[hybrid DFT (HSE06)] InLuS₂ (R3̄m): theoretical smallest valence-to-conduction band separation at the same k-point = 2.60 eV
[G0W0 from r2SCAN (with r2SCAN's spin-orbit coupling added)] GeLi₂S₃ (P6₁): theoretical spin-orbit-corrected G0W0 minimum direct gap = 3.90 eV, smallest vertical gap minus band gap by single-shot GW including spin-orbit effects = 0.00 eV
[r2SCAN with independent particles and HSE06's gap, at 589 nm] sillenite Bi₁₂O₂₀Ti: refractive-index anisotropy Δn at 589 nm (when below the direct energy gap) = 0.000, sub-direct-gap refractive index n(589 nm) = 2.40
[r2SCAN+rVV10] Au₈Hg₃O₁₆Zn (P4̄m2): theoretical E_g = 0.94 eV
[DFT (r2SCAN)] TmNb3O6 (P6322), (11-20) surface: surface energy γ = 1.88 J m-2
[r2SCAN+U] CdFe₄MnO₈ (F4̄3m): net magnetic moment μ = 1.07 μB per atom
[DD-r2SCANH with spin-orbit coupling] Mg₃O₄Zn (Pm3̄m): excess of the smallest direct bandgap over the fundamental bandgap at the DD-r2SCANH level = 1.07 eV
[r2SCAN+rVV10] HfS₂Sn (P6₃/mmc): theoretical E_g = 0.00 eV
[DFT (r2SCAN)] AlB₄Co₄ (Immm): ρ = 6.74 g/cm3, decomposition energy (negative if stable) = 58 meV per atom, cohesive energy E_c = 5.50 eV/atom, total DOS at the Fermi energy = 0.34 per eV per atom
[Boltzmann equation in r2SCAN+U] CrLiNiO₈P₂ (Pmma), temperature: 300: mean phonon Γ/ω at room temperature (r2SCAN+U BTE) = 4.45 %, relative contribution of phonon coherences to the lattice thermal conductivity at room temperature (BTE, r2SCAN+U) = 10.64 %
[hybrid DFT (HSE06)] LiO₂Pr (P2₁/c) (remark: 4f levels left out): theoretical smallest valence-to-conduction band separation at the same k-point = 5.28 eV
[r2SCAN+rVV10] I₃Nb(011) (Pmmn): surface energy γ = 0.14 J m-2
[DFT (r2SCAN)] I₂Pt (Cmce): net magnetic moment μ = 0.00 μB per atom
[DFT (r2SCAN)] F₆In₃Tb (R3): G = 4 GPa, modulus of elasticity = 9 GPa
[perturbation theory (r2SCAN)] AlGa₁₂InN₁₄ (Pmm2), temperature: 300, bands: hse06, carriers: holes, doping: 19: ε_∞ used in AMSET = 5.6
[DFT (r2SCAN)] Gd₂MgO₆Si (P2₁/c): ΔE_f = -3.40 eV/atom
[r2SCAN+U] OV (P6̄m2): theoretical E_g = 0.60 eV
[DFT (r2SCAN)] FeMnMo₆V₂(101̄7) (R3m): surface energy γ = 2.87 J m-2
[strained cells' levels (r2SCAN, without spin-orbit coupling)] half-Heusler LuNiSb (F-43m): DP constant for holes = 2.7 eV
[HSE06, on the structure from r2SCAN+U, of the electrons alone, at long wavelengths] La₂NiO₆Ti (P1̄): optical index n = 2.220, birefringence magnitude = 0.031
[DFT-PBEsol] B2 ScIr (Pm-3m): K_0 = 185 GPa
[DFT (r2SCAN)] AsIn₄Se₃(110) (Pm3̄m): E_vac − E_F = 4.28 eV
[r2SCAN+rVV10] CsScO(CO3) (P-62m): net magnetic moment μ = 0.00 μB per atom
[DFT (r2SCAN)] Cs₂LiO₄Ta(210) (Pm3̄n) (remark: perhaps lowered by a distortion): surface energy γ = 0.20 J m-2